Calculated properties

DFT-HSE06 predicts that Cs2MgCl4 (I4/mmm) has an E_f of -2.1 eV per atom. DFT-HSE06 predicts that ZnSiS3 (R-3) has a calculated E_gap of 3.0 eV. PBEsol+DMFT gives FeNb3 (Fm-3m) a maximum long-time d-shell magnetic moment in the paramagnetic phase of 0.327 μ_B, a max. d-shell μ_inst of 1.883 μ_B and a mass enhancement m*/m of 1.277. PET-OMAD-S (machine-learned potential) gives InAl2PAs2 (P3m1) an atomic volume of 24 Å^3/atom. vdW-DF2 gives Hg4BeSe5 (I-4) ((001) biaxial strain, ε = -1%) a softest optical mode frequency at q = 0 (negative if unstable) of 17.76 cm-1. DFT-HSE06 gives RuCoAl (Cmcm) (-1.6% biaxial strain in the (001) plane) an atomic volume of 13 Å^3/atom. DFT-PBEsol predicts that ZrNb2Mg2 (I4/mmm) (lattice parameters set to Mg2Hf2Zr values) (remark: without LO-TO splitting) has a maximum zone-center phonon frequency (no LO-TO splitting) of 216 cm-1. OFR2 gives Ga3La2Ca (P4/mmm) a calculated E_gap of 0.0 eV. OFR2 predicts that Sn2Ti3S5Se5 (P3m1) has an electronic density of states near the Fermi level (within about 0.4 eV) of 0.254 states/eV per atom. r²SCAN+rVV10 gives CoPtSe4 (P2/m) (+3% uniaxial strain along [010]) an electronic density of states near the Fermi level (within about 0.2 eV) of 0.289 states/eV per atom, an energy difference ΔE with respect to the unstrained lattice of 7.425 meV per atom and a uniaxial stress (tension positive) of 4.174 GPa. DFT-r2SCAN gives Sn2GePb2 (R-3m) an electronic density of states near the Fermi level (within about 0.2 eV) of 0.190 states/eV per atom. DFT-PBEsol gives α-AgGaO2 (R-3m) (+3% uniaxial strain along [1-100], other dimensions held) an energy difference ΔE with respect to the unstrained lattice of 6.887 meV per atom and a uniaxial stress (tension positive) of 6.625 GPa.